First-principles data

Within RPBE on rescaled r2SCAN geometries, a free-standing 1.71 nm thick (001) film of PTa [#109] (asymmetric slab of 12 atomic layers, Ta-terminated top surface, 300 K, transport along the higher-conductivity in-plane <100> direction) (remark: not checked against measurements; functionals differ widely on its moments) is found to have a ballistic conductance per width (Fermi level shifted by -0.2 eV) of 11.1 G₀/nm, a ballistic conductance per width (Fermi level shifted by -0.1 eV) of 9.88 G₀/nm, a ballistic conductance per width (Fermi level shifted by +0.1 eV) of 7.15 G₀/nm and a ballistic conductance per width (Fermi level shifted by +0.2 eV) of 6.20 G₀/nm.

Within RPBE on rescaled r2SCAN geometries, a free-standing 0.72 nm thick (110) film of Al₃Sc [#221] (5 atomic layers, Al-terminated on both sides, T = 300 K, transport along [11̄0]) (remark: not checked against measurements) is found to have a ballistic conductance per width (Fermi level shifted by -0.2 eV) of 4.85 G₀/nm, a ballistic conductance per width (Fermi level shifted by -0.1 eV) of 5.80 G₀/nm, a ballistic conductance per width (Fermi level shifted by +0.1 eV) of 6.65 G₀/nm and a ballistic conductance per width (Fermi level shifted by +0.2 eV) of 6.42 G₀/nm.

Within PBEsol + non-self-consistent spin-orbit coupling on rescaled r2SCAN geometries, a free-standing 0.68 nm thick (110) film of Ir [#225] (slab of 5 atomic layers, ordered H adlayer (9.5 atoms/nm²) on the top surface, 300 K, transport along [11̄0]) (remark: not checked against measurements; functionals differ widely on its moments) is found to have a ballistic conductance per width (Fermi level shifted by -0.2 eV) of 10.8 G₀/nm, a ballistic conductance per width (Fermi level shifted by -0.1 eV) of 12.0 G₀/nm, a ballistic conductance per width (Fermi level shifted by +0.1 eV) of 12.7 G₀/nm and a ballistic conductance per width (Fermi level shifted by +0.2 eV) of 12.9 G₀/nm.

Within PBEsol on rescaled r2SCAN geometries, a free-standing 2.37 nm thick (111) film of Ag [#225] ([101̄] transport, 10 ML slab, 300 K) (remark: not checked against measurements) is found to have a ballistic conductance per width of 27.7 G₀/nm, a ballistic conductance per cross-sectional area of 0.917 ×10¹⁵ S/m², a ratio to the bulk's ballistic conductance per area of 0.992 and a ratio to the bulk's conductivity (at the same constant relaxation time) of 0.945.

Within r2SCAN, a free-standing 1.84 nm thick (111) film of CoSi₂ [#225] (18-atomic-layer slab, both surfaces Si-terminated, unrelaxed spacing of 0.77 Å to the subsurface Co layer, ordered F adlayer (8.2 atoms/nm²) on the top surface, T = 300 K, transport along [101̄]) (remark: not checked against measurements; partly reconstructed from the ideal cut) is found to have a ballistic conductance per width (Fermi level shifted by -0.2 eV) of 17.3 G₀/nm, a ballistic conductance per width (Fermi level shifted by -0.1 eV) of 17.1 G₀/nm, a ballistic conductance per width (Fermi level shifted by +0.1 eV) of 15.7 G₀/nm and a ballistic conductance per width (Fermi level shifted by +0.2 eV) of 14.5 G₀/nm.

A free-standing 0.64 nm thick (0001) film of Ru [P63/mmc] (3 atomic layers, with 7.9 H atoms/nm² adsorbed in an ordered layer on the top face, 300 K, current along [11-20]) was studied in PBEsol on rescaled r2SCAN geometries (remark: not checked against measurements), where its ballistic conductance per width (Fermi level shifted by -0.2 eV) equals 10.7 G₀/nm, its ballistic conductance per width (Fermi level shifted by -0.1 eV) equals 11.3 G₀/nm, its ballistic conductance per width (Fermi level shifted by +0.1 eV) equals 12.2 G₀/nm and its ballistic conductance per width (Fermi level shifted by +0.2 eV) equals 12.8 G₀/nm.

A free-standing 3.94 nm thick (100) film of Mo [Im-3m] (25 atomic layers, 300 K, current along [001]) was studied in PBEsol + non-self-consistent spin-orbit coupling on rescaled r2SCAN geometries (remark: not checked against measurements), where its ballistic conductance per width (Fermi level shifted by -0.2 eV) equals 40.4 G₀/nm, its ballistic conductance per width (Fermi level shifted by -0.1 eV) equals 42.3 G₀/nm, its ballistic conductance per width (Fermi level shifted by +0.1 eV) equals 42.2 G₀/nm and its ballistic conductance per width (Fermi level shifted by +0.2 eV) equals 45.6 G₀/nm.

A free-standing 1.07 nm thick (100) film of Cu [#225] (slab of 6 atomic layers, ordered H adlayer (7.8 atoms/nm²) on the top surface, 300 K, transport along [011]) was studied in r2SCAN (remark: not checked against measurements), where its ballistic conductance per width equals 10.2 G₀/nm, its ballistic conductance per cross-sectional area equals 0.734 ×10¹⁵ S/m², its ratio to the bulk's ballistic conductance per area equals 0.625, its ratio to the bulk's conductivity (at the same constant relaxation time) equals 0.452 and its ratio to the clean film's ballistic conductance (along the same crystal direction) equals 0.644.

A free-standing 0.27 nm thick (110) film of Rh [#225] ([001] transport, 2 ML slab, 300 K) was studied in r2SCAN (remark: not checked against measurements), where its ballistic conductance per width equals 5.03 G₀/nm, its ballistic conductance per cross-sectional area equals 1.45 ×10¹⁵ S/m², its ratio to the bulk's ballistic conductance per area equals 0.609 and its ratio to the bulk's conductivity (at the same constant relaxation time) equals 0.330.

A free-standing 0.5 nm thick (100) film of CuAl2 [I4/mcm] (5 atomic layers, both faces Al-terminated and cut 1.09 Å above the next Al layer, 300 K, current along [010]) was studied in RPBE on rescaled r2SCAN geometries (remark: not checked against measurements), where its ballistic conductance per width (Fermi level shifted by -0.2 eV) equals 8.87 G₀/nm, its ballistic conductance per width (Fermi level shifted by -0.1 eV) equals 8.62 G₀/nm, its ballistic conductance per width (Fermi level shifted by +0.1 eV) equals 7.80 G₀/nm and its ballistic conductance per width (Fermi level shifted by +0.2 eV) equals 7.63 G₀/nm.

Within RPBE on rescaled r2SCAN geometries, a free-standing 0.78 nm thick (001) film of MoSi₂ [#139] (slab of 6 atomic planes cleaved to leave Si 1.29 Å above the underlying Mo plane on each face, conduction along [110] at 300 K) (remark: not checked against measurements; very sensitive to the Fermi level) is found to have a ballistic conductance per width (Fermi level shifted by -0.2 eV) of 7.83 G₀/nm, a ballistic conductance per width (Fermi level shifted by -0.1 eV) of 5.27 G₀/nm, a ballistic conductance per width (Fermi level shifted by +0.1 eV) of 5.40 G₀/nm and a ballistic conductance per width (Fermi level shifted by +0.2 eV) of 6.54 G₀/nm.

Within RPBE on rescaled r2SCAN geometries, a free-standing 1.29 nm thick (100) film of AlNi [#221] (thickness 9 atomic layers, two Al-terminated surfaces, plus an ordered top-side F adlayer, areal density 6.1 at./nm², T = 300 K, I ∥ [011]) (remark: not checked against measurements) is found to have a ballistic conductance per width (Fermi level shifted by -0.2 eV) of 15.9 G₀/nm, a ballistic conductance per width (Fermi level shifted by -0.1 eV) of 15.8 G₀/nm, a ballistic conductance per width (Fermi level shifted by +0.1 eV) of 15.6 G₀/nm and a ballistic conductance per width (Fermi level shifted by +0.2 eV) of 14.5 G₀/nm.

A free-standing 1.81 nm thick (111) film of Pt [#225] ([101̄] transport, 8 ML slab, 300 K) was studied in r2SCAN on rescaled PBEsol geometries (remark: not checked against measurements), where its ballistic conductance per width (Fermi level shifted by -0.2 eV) equals 42.4 G₀/nm, its ballistic conductance per width (Fermi level shifted by -0.1 eV) equals 44.8 G₀/nm, its ballistic conductance per width (Fermi level shifted by +0.1 eV) equals 36.9 G₀/nm and its ballistic conductance per width (Fermi level shifted by +0.2 eV) equals 31.2 G₀/nm.

A free-standing 0.46 nm thick (111) film of W [#229] ([101̄] transport, 5 ML slab, 300 K) was studied in PBEsol + non-self-consistent spin-orbit coupling on rescaled r2SCAN geometries (remark: not checked against measurements; very sensitive to the Fermi level), where its ballistic conductance per width equals 1.35 G₀/nm, its ballistic conductance per cross-sectional area equals 0.230 ×10¹⁵ S/m², its ratio to the bulk's ballistic conductance per area equals 0.279 and its ratio to the bulk's conductivity (at the same constant relaxation time) equals 0.0704.

A free-standing 0.37 nm thick (111) film of TiN [Fm-3m] (3 atomic layers, both faces Ti-terminated, 300 K, current along [10-1]) was studied in r2SCAN (remark: not checked against measurements; magnetic here, unlike the bulk, perhaps spuriously), where its ballistic conductance per width (Fermi level shifted by -0.2 eV) equals 3.11 G₀/nm, its ballistic conductance per width (Fermi level shifted by -0.1 eV) equals 5.06 G₀/nm, its ballistic conductance per width (Fermi level shifted by +0.1 eV) equals 4.88 G₀/nm and its ballistic conductance per width (Fermi level shifted by +0.2 eV) equals 5.57 G₀/nm.

Within PBEsol on rescaled r2SCAN geometries, a free-standing 0.43 nm thick (001) film of Si₂Ti [#70] (a < b < c setting, 2 atomic planes, 300 K, I ∥ [100]) (remark: not checked against measurements) is found to have a ballistic conductance per width (Fermi level shifted by -0.2 eV) of 3.98 G₀/nm, a ballistic conductance per width (Fermi level shifted by -0.1 eV) of 4.47 G₀/nm, a ballistic conductance per width (Fermi level shifted by +0.1 eV) of 4.49 G₀/nm and a ballistic conductance per width (Fermi level shifted by +0.2 eV) of 4.21 G₀/nm.

A free-standing 0.43 nm thick (111) film of AlIr [#221] (5 atomic layers, Al-terminated on both sides, T = 300 K, transport along [12̄1]) was studied in PBEsol + non-self-consistent spin-orbit coupling on rescaled r2SCAN geometries (remark: not checked against measurements; very sensitive to the Fermi level), where its ballistic conductance per width (Fermi level shifted by -0.2 eV) equals 4.88 G₀/nm, its ballistic conductance per width (Fermi level shifted by -0.1 eV) equals 4.65 G₀/nm, its ballistic conductance per width (Fermi level shifted by +0.1 eV) equals 1.85 G₀/nm and its ballistic conductance per width (Fermi level shifted by +0.2 eV) equals 1.64 G₀/nm.

A free-standing 0.63 nm thick (110) film of AlRu [#221] (slab of 3 atomic layers, ordered Cl adlayer (7.9 atoms/nm²) on the top surface, 300 K, transport along [001]) was studied in RPBE on rescaled r2SCAN geometries (remark: not checked against measurements; functionals differ widely on its moments; the adsorbed atoms are so close that they probably repel and overlap), where its ballistic conductance per width (Fermi level shifted by -0.2 eV) equals 9.66 G₀/nm, its ballistic conductance per width (Fermi level shifted by -0.1 eV) equals 7.84 G₀/nm, its ballistic conductance per width (Fermi level shifted by +0.1 eV) equals 6.57 G₀/nm and its ballistic conductance per width (Fermi level shifted by +0.2 eV) equals 5.65 G₀/nm.

A free-standing 1.75 nm thick (0001) film of MoP [P-6m2] (11 atomic layers, both faces P-terminated, 300 K, current along [11-20]) was studied in r2SCAN (remark: not checked against measurements), where its ballistic conductance per width equals 11.2 G₀/nm, its ballistic conductance per cross-sectional area equals 0.496 ×10¹⁵ S/m², its ratio to the bulk's ballistic conductance per area equals 0.827 and its ratio to the bulk's conductivity (at the same constant relaxation time) equals 0.524.

Within r2SCAN, a free-standing 0.78 nm thick (110) film of Mo₃Si [#223] (9 atomic layers, Si-terminated on both sides, T = 300 K, transport along [001]) (remark: not checked against measurements) is found to have a ballistic conductance per width of 5.29 G₀/nm, a ballistic conductance per cross-sectional area of 0.527 ×10¹⁵ S/m², a ratio to the bulk's ballistic conductance per area of 0.639 and a ratio to the bulk's conductivity (at the same constant relaxation time) of 0.370.

A free-standing 1.91 nm thick (111) film of Au [#225] ([12̄1] transport, 8 ML slab, 300 K) was studied in PBEsol on rescaled r2SCAN geometries (remark: not checked against measurements), where its ballistic conductance per width equals 21.0 G₀/nm, its ballistic conductance per cross-sectional area equals 0.862 ×10¹⁵ S/m², its ratio to the bulk's ballistic conductance per area equals 0.976 and its ratio to the bulk's conductivity (at the same constant relaxation time) equals 0.965.

Within r2SCAN, a free-standing 1.34 nm thick (010) film of NiSi [Pnma] (8 atomic layers, 300 K, current along [001]) (remark: not checked against measurements) is found to have a ballistic conductance per width of 8.50 G₀/nm, a ballistic conductance per cross-sectional area of 0.493 ×10¹⁵ S/m², a ratio to the bulk's ballistic conductance per area of 0.981 and a ratio to the bulk's conductivity (at the same constant relaxation time) of 0.660.

Within r2SCAN, a free-standing 1.2 nm thick (100) film of Al [#225] ([001] transport, 6 ML slab, 300 K) (remark: not checked against measurements) is found to have a ballistic conductance per width (Fermi level shifted by -0.2 eV) of 20.6 G₀/nm, a ballistic conductance per width (Fermi level shifted by -0.1 eV) of 21.7 G₀/nm, a ballistic conductance per width (Fermi level shifted by +0.1 eV) of 22.2 G₀/nm and a ballistic conductance per width (Fermi level shifted by +0.2 eV) of 22.8 G₀/nm.

A free-standing 0.73 nm thick (100) film of RuSi [#221] (5 atomic layers, Si-terminated on both sides, T = 300 K, transport along [011]) was studied in r2SCAN (remark: not checked against measurements; magnetic here, unlike the bulk, perhaps spuriously), where its ballistic conductance per width (Fermi level shifted by -0.2 eV) equals 5.26 G₀/nm, its ballistic conductance per width (Fermi level shifted by -0.1 eV) equals 5.54 G₀/nm, its ballistic conductance per width (Fermi level shifted by +0.1 eV) equals 5.64 G₀/nm and its ballistic conductance per width (Fermi level shifted by +0.2 eV) equals 5.94 G₀/nm.

Within PBEsol on rescaled r2SCAN geometries, a free-standing 0.18 nm thick (010) film of Ni₂Si [#62] (1 ML, T = 300 K, I ∥ [100]) (remark: not checked against measurements) is found to have a ballistic conductance per width (Fermi level shifted by -0.2 eV) of 3.26 G₀/nm, a ballistic conductance per width (Fermi level shifted by -0.1 eV) of 3.18 G₀/nm, a ballistic conductance per width (Fermi level shifted by +0.1 eV) of 3.34 G₀/nm and a ballistic conductance per width (Fermi level shifted by +0.2 eV) of 3.73 G₀/nm.

A free-standing 0.73 nm thick (111) film of AlCo [#221] (9 atomic layers, Al-terminated on both sides, T = 300 K, transport along [101̄]) was studied in PBEsol (remark: not checked against measurements), where its ballistic conductance per width (Fermi level shifted by -0.2 eV) equals 8.20 G₀/nm, its ballistic conductance per width (Fermi level shifted by -0.1 eV) equals 7.52 G₀/nm, its ballistic conductance per width (Fermi level shifted by +0.1 eV) equals 6.40 G₀/nm and its ballistic conductance per width (Fermi level shifted by +0.2 eV) equals 5.91 G₀/nm.